Computed values

At the HSE06 level, the (Al_Si + Al_Si) complex in silicon-I (charge -1, spin 1/2, about D3d symmetry, nucleus: Si with 4 Si at 2.36 Å, 4.37 Å from the atom with the most spin, mean of 6 alike) (remark: the isotropic part lacks core polarization) shows a ²⁹Si isotropic hf coupling (A_xx + A_yy + A_zz)/3 of 1.57 MHz and an axial component b of the ²⁹Si hyperfine tensor (A∥ = a + 2b) of -0.16 MHz.